Simulation summary

r²SCAN run on a-InGaZnO4 obtained at a quenching rate of 3 K ps⁻¹, Zn atom (bonded to 5 O at 1.92 to 2.38 Å), quenched structure 3, no defects (remark: such values missed their lab check; a learned potential made the glass) finished: ⁶⁷Zn quadrupole coupling C_Q (eQV_zz/h) = -22.0 MHz, asymmetry ηQ of the quadrupole coupling tensor = 0.63